{"compound": "monoclinic Sc9W11Ge4Si12", "space_group": "#6", "method": "a learned potential, at 300 K with vibrations, on a structure that the potential relaxed and DFT didn't", "finite-temperature volume V at room temperature (MLIP, vibrations included) [Å3/atom]": 15.90}
{"compound": "cubic Co2FeGe", "space_group": "#225", "method": "a learned potential, at 300 K with vibrations, on a structure that the potential relaxed and DFT didn't", "finite-temperature volume V at room temperature (MLIP, vibrations included) [Å3/atom]": 11.68}
{"compound": "tetragonal YCoC", "space_group": "#131", "method": "a learned potential, at 300 K with vibrations, on a structure that the potential relaxed and DFT didn't", "finite-temperature volume V at room temperature (MLIP, vibrations included) [Å3/atom]": 15.15}
{"compound": "tetragonal La2CeZr2W3N12", "space_group": "#142", "method": "a learned potential, at 300 K with vibrations, on a structure that the potential relaxed and DFT didn't", "finite-temperature volume V at room temperature (MLIP, vibrations included) [Å3/atom]": 14.19}
{"compound": "rhombohedral Ni7Cd6", "space_group": "#166", "method": "a learned potential, at 300 K with vibrations, on a structure that the potential relaxed and DFT didn't", "finite-temperature volume V at room temperature (MLIP, vibrations included) [Å3/atom]": 14.76}
{"compound": "cubic Y8BP6", "space_group": "#225", "method": "a learned potential, at 300 K with vibrations, on a structure that the potential relaxed and DFT didn't", "finite-temperature volume V at room temperature (MLIP, vibrations included) [Å3/atom]": 23.86}
{"compound": "cubic Sr4Re6O19", "space_group": "#197", "method": "a learned potential, at 300 K with vibrations, on a structure that the potential relaxed and DFT didn't", "finite-temperature volume V at room temperature (MLIP, vibrations included) [Å3/atom]": 13.42}